Computed values

## third intermediate in the aqueous cleavage of the B-N bond of B(NH2)2-NHB(NH2)2 (a cluster model of boron nitride) by HF, 3 further explicit waters, etchant at 1 mol/L, associative path; at this point: adduct
B3LYP-D4/C-PCM results
B-N distance (bond to the leaving group): 1.623 Å
B-F distance (new bond): 1.464 Å
angle between the new bond and the bond to the leaving group: 103 degrees

## reactant complex of the gas-phase ligand exchange Ru(Me-amd)2(CO)2 + BCl3 → Ru(Me-amd)Cl(CO)2 + BCl2N(C(CH3)(NCH3))(CH3), singlet; Me-amd: N,N'-dimethylacetamidinate
ωB97X-D3(BJ) results
B-N distance (bond that the reaction forms): 1.58 Å
B-N Mayer bond order (bond that the reaction forms): 0.83